Within PBEsol at r2SCAN's lattice, the Nᵢ defect in c-Si (charge -1, C2 symmetry, local vibrational mode: the 2nd highest of 2) is found to have a harmonic vibrational frequency (64-site supercell, single k-point) of 663 cm^-1.